beta-silicon nitride, nitrogen vacancy next to aluminum incorporated on the silicon sublattice, charge -1, spin 1/2, on the N site with 3 Si at a mean 1.73 Å, about Cs symmetry, nucleus: N with 3 Si at 1.74 to 1.78 Å, 1.78 Å from the atom with the most spin by HSE06 → principal ¹⁴N hyperfine value (smallest in size) 8.94 MHz, principal ¹⁴N hyperfine value (middle in size) 9.08 MHz, principal ¹⁴N hyperfine value (largest in size) 11.5 MHz, core-polarization part of the isotropic ¹⁴N hyperfine coupling -0.50 MHz
gallium(III) nitride, interstitial nitrogen, charge 0, spin 1/2, about Cs symmetry, nucleus: N with 4 Ga at 1.92 to 1.97 Å, 3.77 Å from the atom with the most spin, mean of 2 alike by HSE06 → principal ¹⁴N hyperfine value (smallest in size) 3.81 MHz, principal ¹⁴N hyperfine value (middle in size) 3.81 MHz, principal ¹⁴N hyperfine value (largest in size) 7.71 MHz, core-polarization part of the isotropic ¹⁴N hyperfine coupling -1.14 MHz